Computed values

HCO on a tetragonal MoSi$_{2}$(110) surface terminated by both Mo and Si atoms
functional: rev-vdW-DF2
net charge of the adsorbed species by Bader analysis: -1.62 e
Δφ on adsorption at 1.25 nm² per adsorbate: -0.05 eV
highest harmonic wavenumber of the adsorbate: 3024 1/cm

BuOH adsorbed on bare Mo(110), coverage 0.89 per nm², intact
functional: r2SCAN+rVV10
net charge of the adsorbed species by Bader partitioning: -0.07 e
adsorbate-induced work-function shift, Δφ: -1.04 eV

SiH2(NMe2)2 adsorbed on Ru(0001), with a full layer of H in fcc hollows, molecularly adsorbed at 0.99 per nm²
functional: r2SCAN+rVV10
net charge of the adsorbed species by Bader partitioning: 0.07 e
adsorbate-induced work-function shift, Δφ: -0.88 eV

Si(nPr)Cl3 adsorbed on hydroxylated monoclinic HfO2(-111), with 2.3 terminal OH and 2.3 bridging OH per nm², molecularly adsorbed at 0.76 per nm²
functional: r2SCAN+rVV10
remark: at best metastable, as a reacted form is lower in r2SCAN+rVV10
net charge of the adsorbed species by Bader partitioning: 0.07 e
change in vacuum level on adsorption: 0.02 eV

AlCl3 on Al-terminated θ-CuAl2(001) with 21.9 preadsorbed Cu atoms per nm², lateral cell area: 1.46 nm²
functional: rev-vdW-DF2
remark: the surface itself rearranges; the layer rearranges into a lower form than its reference; an adsorbed state may be short-lived; the layer has a lower arrangement that the search missed; the layer is metastable
net charge of the adsorbed species by Bader analysis: -0.13 e
ΔWF on adsorption: 0.31 eV
highest harmonic wavenumber of the adsorbate: 418 1/cm

CH on the Ni/Si-terminated NiSi(111) surface at an initial Si adatom coverage of 10.4 nm⁻², lateral cell area: 1.16 nm²
functional: rev-vdW-DF2
net charge of the adsorbed species by Bader analysis: -1.85 e
ΔWF on adsorption: -0.23 eV
highest harmonic wavenumber of the adsorbate: 2941 1/cm

adsorbed AsH$_{3}$ on a dried amorphous SiO$_{2}$ surface having strained, exposed Si atoms and 1.4 free OH groups per nm², molecularly adsorbed at 0.69 per nm²
functional: r2SCAN+rVV10
remark: one small patch, and a learned potential made the glass; the surface is metastable, as it has a lower form
net charge of the adsorbed species by Bader partitioning: 0.12 e
change in vacuum level on adsorption: -0.71 eV

Rh(EtCp) adsorbed on Rh(111)
functional: rev-vdW-DF2
net charge of the adsorbed species by Bader analysis: 0.26 e
Δφ on adsorption at 1.01 nm² per adsorbate: -1.16 eV
highest harmonic wavenumber of the adsorbate: 3154 1/cm